Calculated properties

EV93 predicts that Al1 Na1 Se2 in I-42d, No. 122 has an orientationally averaged electronic relative permittivity ε<sub>r</sub>,∞ of 4.412, a zero-frequency electronic refractive index (directional average) of 2.100 and a birefringence (n<sub>e</sub> − n<sub>o</sub>) of -0.026.
HISS predicts that the Cd1 Mg1 S1 Se1 (010) surface in Pmc2<sub>1</sub>, No. 26 (21.5 Å thin film) has a calculated band gap of 3.09 eV.
HSE06 gives the (10-11) surface of RhPd4 in R-3m (4.7 Å film) an electron work function of 4.99 eV.
DD-PBE0 predicts that K-site Rb (site 2 of 2) in K2CaHfSe4 in P2/m (site fraction 1/8) has a calculated maximum bandgap in the neighbourhood of the Fermi energy of 1.899 eV and a calculated energy gap between occupied and unoccupied states of 1.899 eV.
HSEsol predicts that a neutral Sr vacancy in SrIrNiZn in R3m (32-atom cell) has a density of electronic states g(E) within roughly 0.4 eV on either side of the Fermi level of 0.357 states/eV per atom.
optB88-vdW gives a neutral W vacancy (site 2 of 2) in Ta2W2S3Se5 in P3m1 (48-atom cell, from the pure elements) (remark: doubtful: it includes the strain energy of another functional's geometry) a formation energy E<sub>f</sub> of 4.83 eV.
HSE06 predicts that a substitutional Sr impurity at the Ba site (SrBa) in barium zirconate (BaZrO<sub>3</sub>) in I4/mcm, No. 140 (1 out of 8) has a substitution energy E<sub>sub</sub> of 0.22 eV.
optB88-vdW gives the Nb1 Ru5 (100) surface in Cmmm, No. 65 (5.7 Å thin film) (remark: doubtful: it includes the strain energy of another functional's geometry) a specific surface energy of 3.17 J/m^2.
HSE06 gives the Ca1 Ge6 Ni4 (001) surface in I-42m, No. 121 (13.1 Å thin film) (remark: doubtful: it includes the strain energy of another functional's geometry) a specific surface energy of 0.67 J/m^2.
HSE06 predicts that Sn3Ge2Si3 in P3m1 has a calculated energy gap between occupied and unoccupied states of 0.193 eV.
TM gives In2 Pt1 Sc1 in I4/mmm, No. 139 (remark: doubtful: it includes the strain energy of another functional's geometry) a formation energy of -0.62 eV atom⁻¹.
r2SCAN+D3(BJ)-ATM gives a neutral Ti vacancy defect (VTi) (site 5 of 5) in C4 Ti7 Zr1 in Pm, No. 6 (36 atoms per supercell) a density of electronic states g(E) within roughly 0.4 eV on either side of the Fermi level of 0.599 states/eV per atom.
PBEsol gives the Ag2 As1 Ba1 Bi1 (100) surface in P4/nmm, No. 129 (4.7 Å thin film) (remark: doubtful) a density of electronic states g(E) within roughly 0.2 eV on either side of the Fermi level of 0.282 states/eV per atom.
r²SCAN predicts that the Bi1 Co3 La3 (0001) surface in P6<sub>3</sub>/m, No. 176 (4.2 Å thin film) has a density of electronic states g(E) within roughly 0.2 eV on either side of the Fermi level of 0.536 states/eV per atom and a largest local spin magnetic moment μ<sub>spin</sub> of 0.000 Bohr magnetons.
PBEsol gives WC-type VN in P-6m2 a density of electronic states g(E) within roughly 0.4 eV on either side of the Fermi level of 0.241 states/eV per atom, an isotropic shear modulus μ (Hill approximation) of 281.4 GPa, a VRH-averaged elastic modulus E of 670.6 GPa, an elastic stiffness constant C<sub>11</sub> of 671.2 GPa, an elastic stiffness constant C<sub>12</sub> of 206.7 GPa and an elastic stiffness constant C<sub>13</sub> of 143.2 GPa. In experiments on VN (NaCl type, Fm-3m), the shear modulus is 142 GPa and the Young's modulus is 357 GPa.
r²SCAN gives Ba2InGa3O8 in R-3m (remark: doubtful) a directional harmonic mean hole mass ⟨1/m<sub>h</sub>*⟩⁻¹ of 2.869 m0.
WC predicts that the Rh1 Si2 Y2 (010) surface in C2/m, No. 12 (6.3 Å thin film) (remark: doubtful: it includes the strain energy of another functional's geometry) has a specific surface energy of 1.92 J/m^2.
HSE06 gives Ba2 Br3 Cl4 Cs4 I1 in Amm2, No. 38 (remark: doubtful) a directional harmonic mean hole mass ⟨1/m<sub>h</sub>*⟩⁻¹ of 3.694 m0.
r2SCAN+D3(BJ)-ATM gives Hf1 Nb2 Si2 W1 in Fmm2, No. 42 an average volume per atom of 16.1 A^3/atom.
PBEsol predicts that the Co1 Fe3 Mn1 Ni1 (110) surface in P4mm, No. 99 (6.9 Å thin film) (remark: doubtful) has a calculated band gap of 0.00 eV.
r2SCAN+SOC gives a neutral Mg vacancy (next to 6 La, 6 Mg and 2 Sr) in SrMg6La5 in C2/m (24-atom cell, from the pure elements) (remark: doubtful: it includes the strain energy of another functional's geometry) a formation energy E<sub>f</sub> of 1.11 eV.
r²SCAN gives a neutral W vacancy defect (VW) in hexagonal tungsten trioxide in P6<sub>3</sub>/mcm, No. 193 (24 atoms per supercell) a mean outward displacement of first-shell atoms from the defect site of 0.192 Å and a maximum atomic displacement in the host lattice of 1.282 Å.
r2SCAN+SOC predicts that a sheet of H4NI in P4/nmm (1 layer) has an E<sub>vac</sub> − E<sub>CBM</sub> of 1.94 eV.
HSE06 gives the As2 Cs3 Na2 Rb1 (11-20) surface in P3m1, No. 156 (13.5 Å thin film) an E<sub>vac</sub> − E<sub>CBM</sub> of 2.11 eV.
LDA gives the Ga1 N1 O1 Zn1 (010) surface in Pmc2<sub>1</sub>, No. 26 (16.7 Å thin film) an ionization potential of 6.06 eV.
r2SCAN+rVV10 predicts that the Co2 Mo1 Rh1 (11-20) surface in P3m1, No. 156 (5.3 Å thin film) has an electron work function of 4.50 eV.
r2SCAN+SOC predicts that a neutral Ba vacancy defect (VBa) (next to 7 Zn) in Ag1 Ba4 Zn3 in Pmm2, No. 25 (32 atoms per supercell) has a density of electronic states g(E) within roughly 0.4 eV on either side of the Fermi level of 0.910 states/eV per atom.
r2SCAN+rVV10 gives Ga substituting for Sn in HfZr2SnSe8 in P-3m1 (1 in 4) a substitution energy E<sub>sub</sub> of 0.69 eV.
HISS gives Au6 La5 Sr1 in Cmmm, No. 65 a density of electronic states g(E) within roughly 0.4 eV on either side of the Fermi level of 0.602 states/eV per atom.
r²SCAN gives a substitutional Nb impurity at the W site (NbW) in yttrium oxytungstate (Y<sub>2</sub>WO<sub>6</sub>) in P4<sub>2</sub>/mnm, No. 136 (1 out of 4) (remark: doubtful: the moment doesn't fit the electron count, so bands are partly filled on this k-mesh) a net spin magnetisation per cell of 0.880 Bohr magnetons and a largest local spin magnetic moment μ<sub>spin</sub> of 0.139 Bohr magnetons.
PBE0-1/3 gives a substitutional La impurity at the Y site (LaY) (site 2 of 2) in Br1 H1 I1 Y1 in P-6m2, No. 187 (1 out of 8) a calculated maximum bandgap in the neighbourhood of the Fermi energy of 5.253 eV and a calculated energy gap between occupied and unoccupied states of 5.253 eV.
EAM (force field) gives Pt2NiCuAl6 in P3m1 an elastic stiffness constant C<sub>44</sub> of 20.11 GPa, a ν<sub>VRH</sub> of 0.435, a polycrystalline longitudinal sound velocity of 3.803 km s⁻¹, a v<sub>t</sub> (polycrystal) of 1.285 km s⁻¹ and an elastic-constant Debye temperature T<sub>D</sub> of 173.3 K.